compound; symmetry; lab value; method; result
Th₂AsN₂; I4/mmm; -; PBE; "mass density 8.83 g/cc; E_hull (compound itself excluded from the hull) -49 meV atom⁻¹; atomisation energy per atom 6.70 eV/atom; density of states at the Fermi level 0.37 per eV per atom"
B2 rhodium aluminide; -; density = 8.1 g/cm³ (X-ray); r2SCAN; "mass density 8.14 g/cc; E_hull (compound itself excluded from the hull) -182 meV atom⁻¹; density of states at the Fermi level 0.22 per eV per atom"